We ran r2SCAN+rVV10 on Si-doped m-Hf₀.₂₅Zr₀.₇₅O₂ (P21/c), 6.25 cat% Si (stress-free, one quasi-random Zr23Hf7Si2O64 cell) and found that its average effective coordination number of Si is 4.0, its mean Si bond length is 1.668 Å, its average effective coordination number of Zr is 6.5, its mean Zr bond length is 2.131 Å, its average effective coordination number of Hf is 6.6 and its mean Hf bond length is 2.124 Å. When zinc blende Al0.67Sc0.33N with Ca on 2.08% of the cation sites and Si on 2.08% of the cation sites (stress-free, one quasi-random Al30Sc16SiCaN48 cell) is calculated with r2SCAN+rVV10, the average effective coordination number of Si is 4.0, the mean Si bond length is 1.789 Å, the average effective coordination number of N is 3.8 and the mean N bond length is 1.948 Å.